The (010) surface plane of SrI2 in No. 61 (7.6 Å film) was studied in DFT-PBEsol, where its electron affinity equals 2.9 eV.
The (010) surface plane of ZnBaP in No. 12 (12.5 Å film) was studied in DFT (r2SCAN), where its electron affinity equals 2.5 eV.
V_Ge⁰ (site 1 of 2) in a sheet of SnGeSe2 (32-atom cell) was studied in HISS (remark: doubtful: the k-mesh, or the interpolation on it, may be too coarse), where its electron affinity equals 4.7 eV.
The (010) surface of InGa4P4As in Cm (5.9 Å film) was studied in hybrid DFT (HSE06), where its electron affinity equals 4.7 eV.
The (010) surface plane of Al2GaPSb2 in No. 8 (8.4 Å film) was studied in DFT (LDA), where its electron affinity equals 4.2 eV.
Within N12, the (001) surface of cubic CaZrF6 in Fm-3m (12.8 Å film) is found to have an electron affinity of 2.9 eV.
The (001) surface plane of CdAs2 in No. 14 (4.1 Å film) was studied in DFT (r2SCAN), where its electron affinity equals 4.5 eV.
The (010) surface plane of AlGaN2 in No. 33 (9.4 Å film) was studied in DFT-PBEsol, where its electron affinity equals 3.5 eV.
Within HSE12s, the (110) surface plane of half-Heusler IrZrAs in No. 216 (17.2 Å film) is found to have an electron affinity of 3.7 eV.
Within hybrid DFT (HSE06), the (110) surface plane of Ga2MnO4 in No. 12 (5.7 Å film) (remark: not the ground state) is found to have an electron affinity of 3.4 eV.
The (100) surface plane of orthorhombic SnZnN2 in No. 33 (8.8 Å film) was studied in TASK, where its electron affinity equals 4.4 eV.
The (110) surface plane of Sr2ZnPBi in No. 36 (8.5 Å film) was studied in DFT (LDA), where its electron affinity equals 2.5 eV.